First-principles data

Within MS2, a thin (110)-oriented layer of gallium(III) nitride (approx. thickness 11 Å, Al instead of the outermost Ga) is found to have an electron affinity of 3.70 eV.

A (100)-oriented surface of orthorhombic ordered Cd₀.₈Zn₀.₂Te (Imm2) (t_film = 9.2 Å) was studied in r²SCAN (remark: doubtful: it includes the strain energy of another functional's geometry), where its surface energy equals 0.27 J/m².

A (10-10) film of ZrN (about 11 Å thick) was studied in PBE, where its density of states within about 0.2 eV of the Fermi level equals 0.405 states/eV per atom.

tetragonal HfVPd₂Ni₄Ge₄ (I4mm) was studied in PBE (remark: doubtful: it includes the strain energy of another functional's geometry), where its formation energy equals -0.35 eV per atom.

Within PBE, a two-dimensional (2D) nanosheet of bismuth(III) telluride is found to have an electron affinity of 4.25 eV.

Within HSE06, a (010)-oriented surface of monoclinic ordered Sn₀.₅Si₀.₅O₂ (P2₁/c) (t_film = 4.6 Å) is found to have a calculated smallest direct gap of 3.736 eV.

hexagonal AuCuAl₂O₄ (P-6m2) was studied in PBE, where its calculated widest gap near the Fermi level equals 1.011 eV and its calculated gap between filled and empty levels equals 1.011 eV.

Within r²SCAN+rVV10, monoclinic PtNiGeSi (P2₁/m) is found to have a formation energy of -0.49 eV per atom.

D022 VAl3 (I4/mmm) was studied in PW91 (remark: doubtful), where its density of states within about 0.2 eV of the Fermi level equals 0.204 states/eV per atom.

A (001)-oriented surface of iridarsenite (iridium diarsenide) (t_film = 8.5 Å) was studied in PBE, where its work function equals 4.86 eV.

Within PET-OMat-S (machine-learned potential), a neutral tellurium monovacancy (V_Te) in trigonal cadmium telluride (P3m1) (cadmium-rich, 36 atoms/cell) is found to have a formation energy of 1.73 eV.

Within PBEsol, the (11-20) surface of Rb2PdC2 (P-3m1) (10.7 Å film) is found to have an ionization energy of 2.45 eV.

Within MACE-MPA-0 (machine-learned potential), La8O4SeS7 (P1) is found to have a shear modulus (Hill average) of 31.16 GPa, a Young's modulus (Hill average) of 81.68 GPa, a highest zone-centre vibration of the computed cell of 394.0 cm⁻¹, an energy of mixing from La2OSe2 and La2OS2 in the P21/c structure of 2.555 meV/atom, a Poisson's ratio (Hill average) of 0.311 and a longitudinal speed of sound in a polycrystal of 4.608 km/s.

The (11-20) surface of InAlP2 (P3m1) (6.0 Å film) was studied in PBE, where its electron affinity equals 4.43 eV.

Within LDA, the (11-20) surface of Ga2AlAsSb2 (P3m1) (8.5 Å film) (remark: doubtful: it includes the strain energy of another functional's geometry) is found to have a surface energy of 0.64 J/m².

cubic ordered Sn₀.₃₇₅Si₀.₆₂₅ (P-43m) was studied in PBEsol, where its calculated band gap equals 0.43 eV.

Within PBE, the (110) surface of AlGaAs2 (P4/mmm) (5.4 Å film) is found to have a work function of 5.08 eV.

Within PBE+D3(BJ), a neutral In vacancy in InGaAl2O6 (R3) (40-atom cell) is found to have a net spin moment of the cell of 3 μB and a largest spin moment on one atom of 0.565 μB.

Al substituting for Zn in LaZnPO (P4/nmm) (under -2.4% of biaxial strain in the (001) plane (on the ordered crystal's own axes), 1 in 8) was studied in PBE (remark: doubtful), where its net spin moment of the cell equals 0.154 μB and its largest spin moment on one atom equals 0.007 μB.

A (001)-oriented surface of C54 titanium digermanide (Fddd) (t_film = 13.2 Å) was studied in r²SCAN (remark: doubtful: it includes the strain energy of another functional's geometry), where its surface energy equals 1.66 J/m².

Within PBE, the (100) surface of BaLi2GeS4 (I-42m) (6.7 Å film) is found to have an electron affinity of 3.48 eV.

Within WC, the (010) surface of beta-TaNO (P21/c) (10.1 Å film) is found to have an electron affinity of 2.53 eV.

Within LDA, a (110)-oriented surface of gray tin (tin) (H-terminated 11.8 Å slab) is found to have a surface energy relative to the bulk and H2 molecules of 0.454 J/m².

Within PBEsol, a (100) film of TiNbO4 (about 10 Å thick ({110} on the underlying tetragonal axes), with S for the outermost O) is found to have a density of states within about 0.2 eV of the Fermi level of 0.521 states/eV per atom, a spin polarisation near the Fermi level of 17.71 % and a largest spin moment on one atom of 0.484 μB.